First-principles data

Crystal, Space group, Case, Functional, Remark, "k_L (300 K, defect conc. 1e17 cm⁻³) [W m-1 K-1]", "κ_ph (T = 300 K, n_def = 1 × 10¹⁸ cm⁻³) [W m-1 K-1]", Phonon contribution to the thermal conductivity at 300 K with 1 × 10¹⁹ defects per cm³ [W m-1 K-1], Phononic thermal conductivity at 300 K with 1 × 10²⁰ defects per cubic centimeter [W m-1 K-1], "κ_ph (T = 300 K, n_def = 1 × 10²¹ cm⁻³) [W m-1 K-1]"
beta-Si₃N₄, -, "C-on-N substitution (CN), 2c site of nitrogen (threefold axis), +1 charge state, off-site relaxed C, no scattering by free carriers, direction average", PBEsol (partly with r²SCAN force constants) + T-matrix and Boltzmann transport, the same calculation in r2SCAN missed its lab check on dopants that give free carriers; the defect's scattering is probably a little low; this method makes the pure crystal's conductivity far too high, 163, 162, 153, 112, 53.7
ZnInGaO₄, R3m, "Ce-on-Ga substitution (CeGa), ordered approximant, +1 charged defect, excl. free-carrier scattering, directional avg.", HSE06 (partly with r²SCAN force constants) + T-matrix and Boltzmann transport, "the same calculation in r2SCAN missed its lab check on dopants that give free carriers; the defect's scattering is probably a little low; the real, disordered material conducts heat much less well", 24.6, 24.5, 23.7, 19.6, 11.7